Q: What does r²SCAN give for a Zn atom (bonded to 4 O; 3.45 Å from the defect) at interstitial H (charge -1; as H on metal; nearest metals In at 1.9 Å, In at 2.1 Å, Ga at 3.1 Å, Ga at 3.1 Å and Zn at 3.4 Å) in amorphous InGaZnO4 of low density (5.24 g/cm³) (remark: such values missed their lab check; a learned potential made the glass; usually not the lowest form at this charge)?
A: The C_Q(⁶⁷Zn) is -25.1 MHz and the quadrupolar asymmetry is 0.56.

Q: What does r²SCAN give for a Zn atom (bonded to 3 O; to 4 O without the defect; 2.19 Å from the defect) at an O vacancy (charge 0; the missing O was bonded to 1 In and 2 Zn; nearest metals In at 1.8 Å, Zn at 1.8 Å, Zn at 2.2 Å, Zn at 2.8 Å and In at 3.4 Å) in amorphous oxide with a metal composition of In:Ga:Zn = 1:1:2 (remark: such values missed their lab check; a learned potential made the glass)?
A: The C_Q(⁶⁷Zn) is 21.9 MHz and the quadrupolar asymmetry is 0.56.